formula, space group, case, method, remark, formation energy [eV]
InGa6P2As5, Cm, "neutral Ga vacancy (site 6 of 6), 42-atom cell, from the pure elements", mBEEF, doubtful: it includes the strain energy of another functional's geometry, 3.91
cubic Ti4As3, I-43d, "neutral arsenic interstitial, 28-atom cell, As-rich", rSCAN, doubtful: it includes the strain energy of another functional's geometry, 4.66